## 4H-carborundum (No. 186), B on the Si site, 4H polytype, charge -1, on the Si site with 4 C at 1.89 to 1.90 Å, atom: C with 1 B at 1.78 Å and 3 Si at 1.88 Å, 1.8 Å from the defect
DFT-r2SCAN results
ground-state partial charge on carbon from Bader analysis: -2.58 e
change in C Bader charge relative to the perfect crystal: 0.15 e

## the aqueous cleavage of the Si-H bond of Si(AsH2)(SiH3)(OH)-H (a cluster model of silicon with arsenic) by HF, 3 further explicit waters, etchant at 1 mol/L, associative path
ωB97M-V/SMD//B3LYP-D4 results
remark: this method missed its lab check
electronic energy of the reactant complex relative to the isolated reactants: -31.3 kJ mol⁻¹
electronic energy of the first transition state (Si–F bond formation with hydrogen transfer) with respect to the isolated reactants: 1.6 kJ mol⁻¹
ΔE_el(separated reactants → intermediate adduct): -14.7 kJ mol⁻¹
electronic energy of TS2 (Si–H bond cleavage and H transfer) relative to separated reactants: 21.4 kJ mol⁻¹
E_el(product complex) − E_el(separated reactants): -107.4 kJ mol⁻¹

## nitrogen substituting for oxygen in amorphous InGaZnO4, O site originally coordinated by Ga (1.86 Å), Zn (1.97 Å) and In (2.21 Å)
HISS results
remark: a learned potential made the glass; not checked against measurements, and a related check on crystals missed; a single hole may be bound too weakly; one site in one model
donor ionization energy (0/+1): 0.94 eV
(−1/0) thermodynamic transition level below the conduction band edge: 1.08 eV
(0/+1) thermodynamic transition level above the valence band edge: 2.61 eV
acceptor ionization energy (−1/0): 2.47 eV

## exchange reaction Al(C2H5)3(g) + BH3(g) → AlH(C2H5)2(g) + BH2CH2CH3(g)
ωB97M-V//ωB97X-D3(BJ) results
remark: not checked against measurements
ΔH of reaction at 298 K: -21.4 kJ mol⁻¹
ΔG_r at 1 bar and 100 °C: -35.8 kJ mol⁻¹
ΔG_r at 1 bar and 200 °C: -40.2 kJ mol⁻¹
ΔG_r at 1 bar and 300 °C: -44.7 kJ mol⁻¹
ΔG_r at 1 bar and 400 °C: -49.4 kJ mol⁻¹

## F-doped ZnO (P63mc, 2.08% of O sites substituted, 8.8×10²⁰ cm⁻³), periodic neutral impurities, r2SCAN lattice of the undoped host, spin-orbit coupling neglected
TASK on r²SCAN geometries results
remark: not checked against measurements
ε_F − ε_c: 0.975 eV

## Be-substituted rocksalt MgO (1 Be_Mg per 16-f.u. cell), Cm phase under (001) epitaxial strain to match NbN
r²SCAN+rVV10 results
remark: not checked against measurements
O contribution to the valence band maximum: 0.98
normalised weight w_O at the conduction band edge: 0.50
normalised weight w_Mg at the conduction band edge: 0.45
normalised weight w_Be at the conduction band edge: 0.05

## gas-phase VH4 fragmenting into VH3 and atomic hydrogen
ωB97M-V//ωB97X-D3(BJ) results
remark: not checked against measurements
ΔE_diss(0 K): 1.62 eV

## amorphous SiO2 with 4.1 OH/nm², reaction Ru(tmm)(CO)3 → Ru(tmm)(CO)2* + CO (Ru(tmm)(CO)3 = tricarbonyl(trimethylenemethane)ruthenium) at a full inhibitor layer of (3-aminopropyl)triethoxysilane (bound by APTES + H* → SiC7H18NO2* + C2H6O; 1.4 per nm²), 1.45 nm² surface unit cell
optB88-vdW//r²SCAN+rVV10 results
remark: not checked against measurements; from a constrained structure, not a true saddle; one patch of a glass that a learned potential made; the slab has a lower form
transition-state energy referenced to the reactants at infinite separation: 1.35 eV
activation energy E_a referenced to the adsorbed state: 2.17 eV
TS energy on the inhibited surface relative to that on the uninhibited surface, each at its best site: 0.64 eV

## the reactant complex of the gas-phase oxidative addition Ru(CO)4 + SiH2Cl2 → Ru(SiH2Cl)Cl(CO)4, singlet
PW6B95-D3(BJ)//ωB97X-D3(BJ) results
remark: not checked against measurements
enthalpy change from the free reactants at 298 K: -24.6 kJ mol⁻¹

## reaction RhF6(g) + 2 NH3(g) → Rh(s) + N2(g) + 6 HF(g)
ωB97M-V with measured sublimation enthalpies results
remark: this method missed its lab check
ΔH_r at 298 K: -9.37 eV

## clean Ru(0001), reaction HfCp2Cl2 → Hf(C5H5)2Cl* + Cl* (HfCp2Cl2 = dichlorobis(cyclopentadienyl)hafnium) at a full inhibitor layer of acetylacetone (enol) (bound by Hacac → C5H7O2* + ½ H2; 2.5 per nm²), supercell area 1.57 nm², p_gas = 10 Pa
transition-state theory on rev-vdW-DF2//r²SCAN+rVV10 results
remark: not checked against measurements; from a constrained structure, not a true saddle; other bonds change too; the inhibitors move aside, over an unknown barrier; the product can fall back, so it assumes a further step that takes 1 s; the top may be a constrained point on the way into the layer; with estimated vibrations
log10 of the site-normalized net reaction rate in s⁻¹ at 150 °C, with competing channels neglected: -7.9
log10 of the site-normalized net reaction rate in s⁻¹ at 250 °C, with competing channels neglected: -9.2
log10 of the site-normalized net reaction rate in s⁻¹ at 350 °C, with competing channels neglected: -10.0

## aqueous cleavage of the B-O bond of [B(OH)F2-OSiH3]⁻ (a cluster model of borosilicate glass) by water (helped by H3PO4), dissociative mechanism, 3 additional explicit waters, etchant concentration 1 mol/L
ωB97M-V/SMD//B3LYP-D4 results
remark: this method missed its lab check
electronic energy of the reactant complex relative to the isolated reactants: -56.9 kJ mol⁻¹
electronic energy of the first transition state relative to the separated reactants (B-O breaks and H transfer): 6.0 kJ/mol
electronic energy of the intermediate relative to the separated reactants (with the bond broken and nothing in its place): 4.0 kJ/mol
E_el(product complex) − E_el(separated reactants): -48.6 kJ mol⁻¹

## HCN adsorbed on Si-terminated C49-TiSi2(021) (axes a < c < b)
detailed balance with unit sticking on RPBE//rev-vdW-DF2 results
remark: the same calculation in rev-vdW-DF2 missed its lab check on binding energies
log10 k_des (s⁻¹) at 200 °C: 5.8
log10 k_des (s⁻¹) at 300 °C: 7.8
log10 k_des (s⁻¹) at 400 °C: 9.2

## Si0.5Ge0.5(100)-2×1 surface with one hydrogen atom bonded to each end of every dimer, reaction Ge-H* + Si2H6 → Ge-SiH2(SiH3)* + H2, supercell area 1.22 nm², p_gas = 10 Pa
transition-state theory on optB88-vdW//r²SCAN+rVV10 results
remark: r2SCAN+rVV10 missed its lab check on sticking probabilities; one random arrangement of the alloy
log10 of the rate constant from the adsorbed state in s⁻¹ at 250 °C: -5.3

## gas-phase dissociation YCl2(SMe) → YCl2 + SMe
CCSD(T)//ωB97X-D3(BJ) results
remark: not checked against measurements
ΔE_diss(0 K): 3.77 eV

## reaction Ir(C2H4)2(acac)* → Ir(C2H4)(acac)* + C2H4* on Ir(211), acac: acetylacetonate
rev-vdW-DF2 results
remark: this method puts whole depositions too far uphill
ΔE of reaction with adsorbates at infinite separation: -2.37 eV